First-principles data

Calculations on a sheet of Hf₂SnSe₅Te (space group Cm) (2-layer-thick film) with r2SCAN+rVV10 (remark: doubtful: the smearing may have much effect on the result) yield an electron affinity of 5.55 eV. With r2SCAN, we obtain for a CdHgZnTe₃(112̄0) slab (space group P3m1) (9.0 Å thick layer) an electron affinity of 3.87 eV. With LDA, we obtain for a ScInAl₂N₄(112̄0) slab (space group P3m1) (5.0 Å thick layer) an electron affinity of 3.90 eV. With MS1, we obtain for a CsLiPbSe₂(110) slab (space group C2/m) (8.6 Å thick layer) an electron affinity of 1.72 eV. Calculations on a Ge₃Si₂C(100) slab (space group I4̄m2) (H-terminated 7.4 Å slab) with vdW-DF3-opt2 yield an electron affinity of 3.86 eV. With LAK, we obtain for an ordered In₀.₅Al₀.₅Se(001) slab (space group C2/c) (22.1 Å thick layer) an electron affinity of 3.75 eV. Calculations on the (010) surface of Mg2CdO3 (space group Cc) (10.1 Å film) with PBEsol yield an electron affinity of 3.86 eV. With r2SCAN, we obtain for the (100) surface of Ca2MgSbBi (space group Cmc21) (9.4 Å film) an electron affinity of 3.22 eV. Calculations on the (100) surface of Cs2AuH5 (space group I4mm) (15.5 Å film) with WC yield an electron affinity of 1.59 eV. Calculations on the (11-20) surface of LiBeAs (space group P63mc) (3.8 Å film) with PBEsol+D3(BJ) yield an electron affinity of 2.41 eV. Calculations on a BaLaFeO₄(100) slab (space group I4mm) (3.8 Å thick layer) with HSE06 yield an electron affinity of 1.73 eV. With HISS, we obtain for a sheet of ordered Zr₀.₇₅Ti₀.₂₅S₂ an electron affinity of 5.38 eV.